DFT results

Q: What does r2SCAN+rVV10 with HSE06 band edges give for Pm-3m TlBr(110) on C2/m Ga2O3(100)?
A: The VBO (film relative to the substrate) is 1.73 eV and the CBO (film relative to the substrate) is -0.587 eV.

Q: What does r2SCAN+rVV10 with HSE06 band edges give for the monoclinic MnPS₃(001)/trigonal SrMg₂As₂(0001) heterojunction?
A: The VBO (film relative to the substrate) is -2.38 eV and the CBO (film relative to the substrate) is -1.25 eV.

Q: What does r2SCAN+rVV10 with HSE06 band edges give for I-43d Bi4Ge3O12(100) on Fm-3m PbTe(100)?
A: The VBO (film relative to the substrate) is -2.39 eV and the CBO (film relative to the substrate) is 1.80 eV.

Task: estimate the r2SCAN+rVV10 with HSE06 band edges result for P-43m Cu3TaS4(100) on Fd-3m Ge(100), fit 2.
Answer: VBO (film relative to the substrate) -1.11 eV and CBO (film relative to the substrate) 1.06 eV

Q: What does r2SCAN+rVV10 with HSE06 band edges give for the monoclinic ZnV₂O₆(001)/rhombohedral BaGeF₆(011̄2) heterojunction?
A: The VBO (film relative to the substrate) is 3.12 eV and the CBO (film relative to the substrate) is -1.85 eV.

Q: What does r2SCAN+rVV10 with HSE06 band edges give for the rhombohedral CdCl₂(0001)/rhombohedral InSe(0001) heterojunction?
A: The VBO (film relative to the substrate) is -3.05 eV and the CBO (film relative to the substrate) is 0.691 eV.

Task: estimate the r2SCAN+rVV10 with HSE06 band edges result for the hexagonal PbI₂(0001) [4H polytype]/trigonal PtS₂(0001) heterojunction.
Answer: VBO (film relative to the substrate) -0.619 eV and CBO (film relative to the substrate) 0.380 eV

Q: What does r2SCAN+rVV10 with HSE06 band edges give for the olivine-type Ca₂GeO₄(100)/hexagonal BN(0001) heterojunction?
A: The VBO (film relative to the substrate) is 1.24 eV and the CBO (film relative to the substrate) is 1.18 eV.

Task: estimate the r2SCAN+rVV10 with HSE06 band edges result for the hexagonal CdS(0001)B/rhombohedral Ga₂O₃(0001) heterojunction, lattice match 2.
Answer: VBO (film relative to the substrate) 0.583 eV and CBO (film relative to the substrate) -1.86 eV

Q: What does r2SCAN+rVV10 with HSE06 band edges give for I-42d ZnSnAs2(110) on R-3m TlSbTe2(10-11)?
A: The VBO (film relative to the substrate) is -0.224 eV and the CBO (film relative to the substrate) is 0.309 eV.

Task: estimate the r2SCAN+rVV10 with HSE06 band edges result for the cubic Ge(110)/orthorhombic Sr₂SnS₄(010) heterojunction.
Answer: VBO (film relative to the substrate) 1.67 eV and CBO (film relative to the substrate) -1.24 eV

Q: What does r2SCAN+rVV10 with HSE06 band edges give for the tetragonal MgF₂(100)/orthorhombic BaTiO₃(100) heterojunction, lattice match 2?
A: The VBO (film relative to the substrate) is -3.41 eV and the CBO (film relative to the substrate) is 2.70 eV.